{"formula": "gas-phase reaction Co2(CO)8 → 2 Co(CO)4", "xc": "r²SCAN-D4//PBE0-D3(BJ)", "remark": "not checked against measurements; the dimer is a loose pair", "enthalpy of dissociation at 298 K [kJ/mol]": 121.9}
{"formula": "the gas-phase reaction [Mg(nPr)2]2 → 2 Mg(nPr)2", "xc": "ωB97M-V//PBE0-D3(BJ)", "remark": "not checked against measurements", "enthalpy of dissociation at 298 K [kJ/mol]": 115.2, "reaction Gibbs energy, ΔrG, at T = 298 K and p = 1 bar [kJ/mol]": 55, "reaction Gibbs energy, ΔrG, at T = 500 K and p = 1 bar [kJ/mol]": 12, "reaction Gibbs energy, ΔrG, at T = 700 K and p = 1 bar [kJ/mol]": -30}
{"formula": "gas-phase reaction Zr2I8 → 2 ZrI4", "xc": "ωB97M(2)//PBE0-D3(BJ)", "remark": "not checked against measurements", "ΔH_diss(298 K) [kJ/mol]": 40.8}
{"formula": "gas-phase reaction [TiEt4]2 → 2 TiEt4", "xc": "r²SCAN-D4//PBE0-D3(BJ)", "remark": "not checked against measurements; the dimer is a loose pair", "enthalpy of dissociation at 298 K [kJ/mol]": 18.5}
{"formula": "gas-phase reaction [Al(iPr)3]2 → 2 Al(iPr)3", "xc": "PBE0-D3(BJ)", "enthalpy of dissociation at 298 K [kJ/mol]": 93.3, "entropy of reaction at 298 K and 1 bar [J/(mol K)]": 273}
{"formula": "the gas-phase reaction [Ge(NH2)2]2 → 2 Ge(NH2)2", "xc": "r²SCAN-D4//PBE0-D3(BJ)", "remark": "not checked against measurements", "enthalpy of dissociation at 298 K [kJ/mol]": 79.9}
{"formula": "gas-phase reaction [B(vinyl)Cl2]2 → 2 B(vinyl)Cl2", "xc": "PBE0-D3(BJ)", "remark": "not checked against measurements; the dimer is a loose pair", "enthalpy of dissociation at 298 K [kJ/mol]": 15.6, "entropy of reaction at 298 K and 1 bar [J/(mol K)]": 161}
{"formula": "gas-phase reaction [BFCl2]2 → 2 BFCl2", "xc": "PBE0-D3(BJ)", "remark": "not checked against measurements; the dimer is a loose pair", "enthalpy of dissociation at 298 K [kJ/mol]": 6.2, "entropy of reaction at 298 K and 1 bar [J/(mol K)]": 138}